First-principles data

r2SCAN gives spinel ZnIn2O4 in Fd-3m, cubic a rigidity modulus of 64 GPa and a Young's modulus of 170 GPa.

r2SCAN+U gives the (101) surface plane of BiNiO(AsO4) in P2_1/c, monoclinic a valence band maximum below the vacuum level of 7.20 eV.

r2SCAN+rVV10 predicts that the (010) surface of wolframite-type ScTaO4 in P2/c has a χ (semilocal DFT) of 2.82 eV and an ionization potential (semilocal DFT) of 7.54 eV.

r2SCAN gives CaMg8Ni4(100) in I4/mmm, tetragonal (spin polarisation off) a surface energy σ of 0.71 J/m2.

r2SCAN+rVV10 gives CsCuZrS3 in Cmcm, orthorhombic a rigidity modulus of 31 GPa and a Young's modulus of 77 GPa.

the study of a defect (r2SCAN, against HSE06's band edges) gives Cu_i in orthorhombic SnWO4 a defect formation energy E_f (EF at midgap, most favorable chemical potentials) of 0.84 eV and an energy to form the interstitial from its elemental reservoir at a mid-gap Fermi level of 0.84 eV.

r2SCAN gives TiV2B4 in Immm, orthorhombic a total magnetic moment per atom of 0.00 μ_B/atom.

r2SCAN gives Na2CdSnS4 in I-4, tetragonal a mean atomic volume of 26.7 Å^3/atom.

r2SCAN predicts that the (01-12) surface of Mg18Zn8WO27 in R-3m has a surface energy σ of 0.86 J/m2.

an optimally tuned hybrid (PBE-based, with a spin-orbit correction) predicts that ordered Mg0.25Cd0.75S in P-43m, cubic has an excess of the minimum direct energy gap over Eg as predicted by the optimally tuned hybrid of 0.00 eV.

HSE06 gives chalcopyrite BeSiAs2 a calculated Eg^dir of 1.65 eV, a mass density of 4.12 g/cm³ and a formation energy with respect to competing phases of -111 meV per atom.

r2SCAN+rVV10 predicts that CaLa3Te4 in Cmmm, orthorhombic has a particle elongation (Gibbs–Wulff construction) of 1.05, a degree of flatness of the equilibrium particle shape of 1.007, a percentage of total facet area from the dominant form in the equilibrium morphology of 68 %, a mean specific surface energy of the Wulff polyhedron of 0.56 J/m2, an E_form (5 nm NP) of -1.666 eV/atom and an equilibrium morphology sphericity of 0.81.

r2SCAN+U gives Mn2O(PO4) in C2/c, monoclinic a maximum local magnetic moment of 4.22 μ_B, a magnetisation μ0M of 0.00 T and an energy advantage of parallel spin alignment over the best alternative arrangement of -32 meV per magnetic atom.

PBEsol predicts that Zr2Ni3Ge4 in Cmce, orthorhombic has a formation energy of -0.68 eV/atom.

r2SCAN predicts that LaNiZn4 in P-6m2, hexagonal has an incompressibility of 92 GPa.

r2SCAN+rVV10 predicts that AuHf6Mo11O48 in P1, triclinic has a mass density of 5.25 g/cm³, a formation energy with respect to competing phases of 96 meV per atom and a cohesion energy of 6.10 eV/atom.